{"compound": "amorphous phase of In-Ga-Zn-O with 3:2:1 cation stoichiometry", "system": "In atom (bonded to 5 O at 2.09 to 2.21 Å), defect-free, quenched sample 4", "method": "DFT (r2SCAN)", "remark": "such values missed their lab check, which had only other elements; a learned potential made the glass", "nuclear quadrupole interaction constant C_Q(¹¹⁵In) [MHz]": 239, "EFG asymmetry parameter η": 0.84}